| crystal | space group | case | theory | remark | low-frequency dielectric constant |
|---|---|---|---|---|---|
| LaLu3N2Se2F2 | Cm | -1% biaxial strain in the (010) plane | GGA-PBEsol | - | 15 |
| Ag2ZnSiSe3S | Pmn21 | - | GGA-PBEsol | doubtful | 10 |